DFT results

| crystal | space group | case | functional | remark | result |
|---|---|---|---|---|---|
| α-quartz SiO2 | P3221 | Re on Si's site, net spin 4 μB at charge -1 and 3 μB at charge -2, in a metastable form at charge -1 | HISS | one vibration describes it poorly; such values missed their lab check | Huang Rhys factor (charge -1, from the geometry of charge -2) 89; effective phonon energy (charge -1, along the -1/-2 configuration coordinate) 36 meV; Huang Rhys factor (charge -2, from the geometry of charge -1) 55; effective phonon energy (charge -2, along the -1/-2 configuration coordinate) 43 meV; emission width at 0 K (hole capture at charge -2) 0.53 eV |
| baddeleyite-type HfO2 | - | Os_Hf, net spin moment: 0 μB for charge -2, 1 μB for charge -3 | HISS | a lower electronic state was found; one charge is never the lowest (negative U); one vibration describes it poorly; from an extrapolated curve; such values missed their lab check | Huang Rhys factor (charge -3, from the geometry of charge -2) 160 |